With r2SCAN on r2SCAN+rVV10 geometries, we obtain for a surface Hf atom (bonded to 6 O, and to F of the adsorbate; 0.8 Å below the adsorbate-free surface's top heavy atom) beside the adsorbed product of the step MoF6 → MoF5* + F* on bare monoclinic HfO2(-111) (coverage 0.76 per nm²) (remark: the product may have lower forms) a Bader charge of Hf (ground state) of 2.66 e and a Bader charge of Hf (with the core hole, counting its charge) of 2.81 e.